Simulation summary

According to DFT (r2SCAN), PdK<sub>2</sub>I<sub>3</sub>Br<sub>3</sub> (space group R3m, #160) has an atomic volume of 35.3 Å³ per atom.
According to r2SCAN+U, OsFeSr<sub>2</sub>O<sub>6</sub> (space group P4/mmm, #123) has a density of 7.01 g/cm^3.
At the r2SCAN+U level, CuCoMnF6 (space group Pc) shows a formation energy from the elements of -2.36 eV per atom.
According to DFT (r2SCAN), Mn<sub>2</sub>Ca<sub>10</sub>N<sub>7</sub> (space group P-3m1, #164) has a density of 2.66 g/cm^3, an energy relative to competing phases of 73 meV atom⁻¹, a cohesive energy of the solid of 4.07 eV per atom and a D(E<sub>F</sub>) of 0.22 per eV per atom.
According to a study of an altermagnet's splitting in HSE06 (with r2SCAN+rVV10's k-mesh correction), Ni(OH)2 (space group Cm) (remark: from a coarse k-mesh) has a mean AM spin splitting at the HSE06 level of 0.051 eV.
According to r2SCAN+rVV10, BiGaO3 (space group R3c) has a formation energy from the elements of -1.72 eV per atom.
At the HSEsol level, CsAlI4 (space group P21/c) shows a calculated energy gap of 4.72 eV.
At the optB86b-vdW level, BiTlS<sub>2</sub> (space group R-3m, #166) shows a net spin moment of 0.00 μB/atom.
At the r2SCAN+rVV10 level, PtBiI (space group F-43m, #216) shows an atomic volume of 31.8 Å³ per atom.
According to hybrid DFT (HSE06), HgAgCsTe<sub>2</sub> (space group Cmme, #67) has a calculated smallest valence-to-conduction band separation at the same k-point of 1.94 eV.
At the DFT (r2SCAN) level, La3Rh2 (space group R-3) shows a density of 7.81 g/cm^3, an energy relative to competing phases of 19 meV atom⁻¹, a cohesive energy of the solid of 5.22 eV per atom and a D(E<sub>F</sub>) of 0.74 per eV per atom.
According to DFT (r2SCAN), Pd<sub>2</sub>Co<sub>2</sub>Re (space group I4/mmm, #139) has a density of 12.79 g/cm^3, an energy relative to competing phases of 124 meV atom⁻¹, a cohesive energy of the solid of 4.94 eV per atom and a D(E<sub>F</sub>) of 0.80 per eV per atom.
According to r2SCAN+D4, ZrLi<sub>2</sub>SiO<sub>5</sub> (space group P4/nmm, #129) has a formation energy from the elements of -3.05 eV per atom.
At the DFT (r2SCAN) level, NaB<sub>2</sub>H<sub>7</sub> (space group C2, #5) shows a net spin moment of 0.00 μB/atom.
According to DFT-PBE, Rb3IrO4 (space group I4/mmm) has a formation energy from the elements of -1.22 eV per atom.
According to r2SCAN+rVV10, InEuBS<sub>4</sub> (space group Cc, #9) has a formation energy from the elements of -1.17 eV per atom.